Calculated properties

r2SCAN meta-GGA predicts that BaTiO3 (space group P4mm) (tetragonal perovskite structure, in tension along [001], other stresses relaxed) (remark: in r2SCAN the structure is unstable, or nearly so, even before it's strained; the structure may change to another form before the highest stress) has a d(Ba–O) of the most stretched bond at tensile strain ε = 42.5% of 2.979 Å, a d(Ba–O) of the most stretched bond at tensile strain ε = 45% of 3.014 Å, a d(Ba–O) of the most stretched bond at tensile strain ε = 47.5% of 3.055 Å, a d(Ba–O) of the most stretched bond at tensile strain ε = 50% of 3.105 Å, a d(Ba–O) of the most stretched bond at tensile strain ε = 52.5% of 3.188 Å and a d(Ba–O) of the most stretched bond at tensile strain ε = 53.6% of 3.222 Å.